First-principles data

compound & case & theory & remark & result \\
\hline
second transition state in the aqueous cleavage of the Si-O bond of Si(OSi(OH)3)2F-OSi(OH)3 (a cluster model of SiO2) by H3PO4 & 3 further explicit waters, etchant at 1 mol/L, associative path; at this point: Si-O breaks and H transfer & B3LYP-D4/C-PCM & - & silicon–oxygen separation along the bond to the leaving group 1.934 Å; imaginary-mode frequency ν_i (magnitude) 691 1/cm \\
the first intermediate in the aqueous cleavage of the Si-O bond of SiF3-OSiH3 (a cluster model of SiO2) by HO2⁻ (keeping its O-O bond) & 3 further explicit waters, etchant at 1 mol/L, associative path; at this point: adduct & B3LYP-D4/C-PCM & - & silicon–oxygen separation along the bond to the leaving group 1.657 Å \\
second transition state in the aqueous cleavage of the Si-O bond of Si(OH)3-OB(OH)3⁻ (a cluster model of borosilicate glass) by HF & 3 further explicit waters, etchant at 1 mol/L, associative path; at this point: Si-O breaks & B3LYP-D4/C-PCM & - & silicon–oxygen separation along the bond to the leaving group 2.215 Å; imaginary-mode frequency ν_i (magnitude) 153 1/cm \\
the fourth transition state in the aqueous cleavage of the Si-O bond of SiF3-OSi(OSiH3)3 (a cluster model of SiO2) by F⁻ & 3 further explicit waters, etchant at 1 mol/L, associative path; at this point: Si-O breaks & B3LYP-D4/C-PCM & - & silicon–oxygen separation along the bond to the leaving group 2.831 Å; imaginary-mode frequency ν_i (magnitude) 52 1/cm \\
first transition state in the aqueous cleavage of the Si-O bond of Si(OSiH3)2(CH3)-OSiH3 (a cluster model of a low-k organosilicate) by HF with H3PO4 & 3 further explicit waters, etchant at 1 mol/L, its parts already together, associative path; at this point: Si-F forms and H transfer & B3LYP-D4/C-PCM & - & silicon–oxygen separation along the bond to the leaving group 1.713 Å; imaginary-mode frequency ν_i (magnitude) 120 1/cm; d(Si–F) of the forming bond 2.247 Å; angle between the incoming and leaving groups at the reaction center 175 deg \\
the second intermediate in the aqueous cleavage of the Si-O bond of Si(OSiH3)2Cl-OSiH3 (a cluster model of SiO2) by HF with H3O⁺ & 3 further explicit waters, etchant at 1 mol/L, its parts already together, associative path; at this point: adduct & B3LYP-D4/C-PCM & - & silicon–oxygen separation along the bond to the leaving group 1.851 Å; d(Si–F) of the new bond 1.619 Å; ∠(new ligand–central atom–leaving group) 88 deg \\
Si(OH)₃-OSi(OH)₃ cluster model of SiO₂ at the second transition state of silicon–oxygen bond scission by OH⁻ in aqueous medium & 3 further explicit waters, etchant at 1 mol/L, associative path; at this point: Si-O breaks & B3LYP-D4/C-PCM & - & silicon–oxygen separation along the bond to the leaving group 2.236 Å; imaginary-mode frequency ν_i (magnitude) 171 1/cm \\
second intermediate in the aqueous cleavage of the Si-O bond of SiF3-OSi(OH)2F (a cluster model of SiO2) by F⁻ & 3 further explicit waters, etchant at 1 mol/L, associative path; at this point: adduct & B3LYP-D4/C-PCM & - & silicon–oxygen separation along the bond to the leaving group 1.723 Å \\
third transition state in the aqueous cleavage of the Si-O bond of Si(OPO(OH)2)(OSiH3)2-OSiH3 (a cluster model of SiO2) by HF2⁻ & 3 further explicit waters, etchant at 1 mol/L, associative path; at this point: Si-O breaks & B3LYP-D4/C-PCM & - & silicon–oxygen separation along the bond to the leaving group 2.205 Å; imaginary-mode frequency ν_i (magnitude) 103 1/cm \\
second transition state in the aqueous cleavage of the Si-O bond of Si(OH)2(O⁻)-OSiH3 (a cluster model of SiO2 in an alkali) by F⁻ & 3 further explicit waters, etchant at 1 mol/L, associative path; at this point: Si-O breaks & B3LYP-D4/C-PCM & continuum solvation is poor at so high a charge & silicon–oxygen separation along the bond to the leaving group 2.218 Å; imaginary-mode frequency ν_i (magnitude) 203 1/cm \\
first intermediate in the aqueous cleavage of the Si-O bond of Si(OSiH3)2(NH2)-OSiH3 (a cluster model of silicon oxynitride) by water (helped by H3PO4) & 3 further explicit waters, etchant at 1 mol/L, associative path; at this point: adduct & B3LYP-D4/C-PCM & - & silicon–oxygen separation along the bond to the leaving group 1.632 Å \\
first intermediate in the aqueous cleavage of the Si-O bond of Si(OH)2-O in the ring Si(OH)2O(SiH2O)4 (a cluster model of SiO2) by water & 3 further explicit waters, in pure water, associative path; at this point: adduct & B3LYP-D4/C-PCM & - & silicon–oxygen separation along the bond to the leaving group 1.733 Å \\
transition-state structure for vapor-phase formation of NH₃ and Si(NH₂)₃(OCH₂CH₃) from CH₃CH₂OH and Si(NH₂)₄ & singlet path; second reactant: a molecular model of an amino group; surface modeled: silicon nitride & ωB97X-D3(BJ) & - & bond-forming Si···O distance 2.13 Å; Mayer bond order of the incipient Si···O bond 0.48 \\
second transition state for Si–O bond cleavage in the SiO₂ cluster model Si(OH)F₂-OSiH₃ by H₃PO₄ and H₃O⁺ in aqueous solution & 3 further explicit waters, etchant at 1 mol/L, its parts already together, associative path; at this point: H transfer & B3LYP-D4/C-PCM & - & silicon–oxygen separation along the bond to the leaving group 1.832 Å; imaginary-mode frequency ν_i (magnitude) 467 1/cm \\
the third intermediate in the aqueous cleavage of the Si-O bond of SiF3-OSi(OH)3 (a cluster model of SiO2) by acid hydrolysis with H3O⁺ & 3 further explicit waters, etchant at 1 mol/L, associative path; at this point: adduct & B3LYP-D4/C-PCM & - & silicon–oxygen separation along the bond to the leaving group 1.905 Å \\
intermediate in the aqueous cleavage of the Si-O bond of Si(OH)2-O in the ring Si(OH)2O(Si(OH)2O) (a cluster model of strained SiO2) by HF2⁻ & 3 further explicit waters, etchant at 1 mol/L, associative path; at this point: adduct & B3LYP-D4/C-PCM & - & silicon–oxygen separation along the bond to the leaving group 1.861 Å; d(Si–F) of the new bond 1.691 Å; ∠(new ligand–central atom–leaving group) 174 deg \\
second transition state for Si–O bond cleavage in the SiO₂ cluster model Si(OH)₂F-OSi(OH)₃ by HF and H₃O⁺ in aqueous solution & 3 further explicit waters, etchant at 1 mol/L, its parts already together, associative path; at this point: H transfer & B3LYP-D4/C-PCM & - & silicon–oxygen separation along the bond to the leaving group 1.856 Å; imaginary-mode frequency ν_i (magnitude) 474 1/cm \\
intermediate IM2 in the attack of H₃PO₄ on SiF₃-OSi(OH)₂F (a molecular model of SiO₂) leading to Si–O cleavage in water & 3 further explicit waters, etchant at 1 mol/L, associative path; at this point: adduct & B3LYP-D4/C-PCM & - & silicon–oxygen separation along the bond to the leaving group 1.700 Å \\
the third transition state in the aqueous cleavage of the Si-O bond of Si(OSiH3)F2-OSiH3 (a cluster model of SiO2) by H3PO4 with H3O⁺ & 3 further explicit waters, etchant at 1 mol/L, its parts already together, associative path; at this point: Si-O breaks & B3LYP-D4/C-PCM & - & silicon–oxygen separation along the bond to the leaving group 2.254 Å; imaginary-mode frequency ν_i (magnitude) 111 1/cm \\
TS1 for Si–O bond cleavage in Si(OH)₂F-OSi(OH)₃ (SiO₂ cluster model) by aqueous OH⁻ & 6 further explicit waters, etchant at 1 mol/L, associative path; at this point: Si-O forms and H transfer & B3LYP-D4/C-PCM & - & silicon–oxygen separation along the bond to the leaving group 1.663 Å; imaginary-mode frequency ν_i (magnitude) 721 1/cm; d(Si–O) of the forming bond 1.910 Å; angle between the incoming and leaving groups at the reaction center 89 deg \\
the third transition state in the aqueous cleavage of the Si-O bond of Si(NHSiH3)2(OH)-OSiH3 (a cluster model of silicon oxynitride) by water (helped by H3PO4) & 3 further explicit waters, etchant at 1 mol/L, associative path; at this point: H transfer & B3LYP-D4/C-PCM & - & silicon–oxygen separation along the bond to the leaving group 1.864 Å; imaginary-mode frequency ν_i (magnitude) 594 1/cm \\
third intermediate in the aqueous cleavage of the Si-O bond of Si(OSiH3)F2-OSiH3 (a cluster model of SiO2) by F⁻ with NH4⁺ & 3 further explicit waters, etchant at 1 mol/L, its parts already together, associative path; at this point: adduct & B3LYP-D4/C-PCM & - & silicon–oxygen separation along the bond to the leaving group 1.742 Å \\
first intermediate in the aqueous cleavage of the Si-O bond of Si(OSiH3)(OH)2-OSiH3 (a cluster model of SiO2) by water (helped by H2SO4) & 3 further explicit waters, etchant at 1 mol/L, its parts already together, associative path; at this point: adduct & B3LYP-D4/C-PCM & - & silicon–oxygen separation along the bond to the leaving group 1.746 Å \\
third intermediate in the aqueous cleavage of the Si-O bond of Si(OH)3-OAl(OH)3⁻ (a cluster model of a silicate of Al) by HF with H3O⁺ & 3 further explicit waters, etchant at 1 mol/L, its parts already together, associative path; at this point: adduct & B3LYP-D4/C-PCM & - & silicon–oxygen separation along the bond to the leaving group 1.826 Å; d(Si–F) of the new bond 1.698 Å; ∠(new ligand–central atom–leaving group) 174 deg \\
the intermediate in the aqueous cleavage of the Si-O bond of Si(OH)2-O in the ring Si(OH)2O(SiH2O)2 (a cluster model of strained SiO2) by F⁻ & 3 further explicit waters, etchant at 1 mol/L, associative path; at this point: adduct & B3LYP-D4/C-PCM & - & silicon–oxygen separation along the bond to the leaving group 1.678 Å; d(Si–F) of the new bond 1.783 Å; ∠(new ligand–central atom–leaving group) 88 deg \\
first intermediate in the aqueous cleavage of the Si-O bond of Si(C2H5)(OH)2-OSiH3 (a cluster model of a low-k film or a silane's monolayer) by HF & 3 further explicit waters, etchant at 1 mol/L, associative path; at this point: adduct & B3LYP-D4/C-PCM & - & silicon–oxygen separation along the bond to the leaving group 1.812 Å; d(Si–F) of the new bond 1.777 Å; ∠(new ligand–central atom–leaving group) 172 deg \\
first transition state in the aqueous cleavage of the Si-O bond of Si(OH)3-OSiH3 (a cluster model of SiO2) by OH⁻ with N(CH3)4⁺ & 3 further explicit waters, etchant at 1 mol/L, its parts already together, associative path; at this point: Si-O forms & B3LYP-D4/C-PCM & - & silicon–oxygen separation along the bond to the leaving group 1.668 Å; imaginary-mode frequency ν_i (magnitude) 175 1/cm; d(Si–O) of the forming bond 2.402 Å; angle between the incoming and leaving groups at the reaction center 177 deg \\
second transition state in the aqueous cleavage of the Si-O bond of Si(CH3)2(OH)-OSi(OH)3 (a cluster model of a low-k organosilicate) by water & 3 further explicit waters, in pure water, associative path; at this point: H transfer & B3LYP-D4/C-PCM & - & silicon–oxygen separation along the bond to the leaving group 1.819 Å; imaginary-mode frequency ν_i (magnitude) 469 1/cm \\
the third transition state in the aqueous cleavage of the Si-O bond of Si(OSiH3)(OH)2-OSiH3 (a cluster model of SiO2) by HF & 2 further explicit waters, etchant at 1 mol/L, associative path; at this point: Si-O breaks & B3LYP-D4/C-PCM & - & silicon–oxygen separation along the bond to the leaving group 2.289 Å; imaginary-mode frequency ν_i (magnitude) 151 1/cm \\
transition state in the aqueous cleavage of the Si-O bond of Si(CH3)3-OSi(OH)3 (a cluster model of a silylated oxide or low-k film) by H3PO4 & 3 further explicit waters, etchant at 1 mol/L, direct path with no adduct; at this point: Si-O forms, Si-O breaks and H transfer & B3LYP-D4/C-PCM & - & silicon–oxygen separation along the bond to the leaving group 1.980 Å; imaginary-mode frequency ν_i (magnitude) 573 1/cm; d(Si–O) of the forming bond 2.003 Å; angle between the incoming and leaving groups at the reaction center 173 deg \\
first transition state in the aqueous cleavage of the Si-O bond of Si(OH)2-O in the ring Si(OH)2O(SiH2O)4 (a cluster model of SiO2) by HF with H3O⁺ & 3 further explicit waters, etchant at 1 mol/L, its parts already together, associative path; at this point: Si-F forms and H transfer & B3LYP-D4/C-PCM & - & silicon–oxygen separation along the bond to the leaving group 1.673 Å; imaginary-mode frequency ν_i (magnitude) 215 1/cm; d(Si–F) of the forming bond 2.197 Å; angle between the incoming and leaving groups at the reaction center 177 deg \\
second transition state in the aqueous cleavage of the Si-O bond of Si(OH)3-OB(OH)2 (a cluster model of borosilicate glass) by OH⁻ & 3 further explicit waters, etchant at 1 mol/L, associative path; at this point: Si-O breaks & B3LYP-D4/C-PCM & - & silicon–oxygen separation along the bond to the leaving group 2.264 Å; imaginary-mode frequency ν_i (magnitude) 173 1/cm \\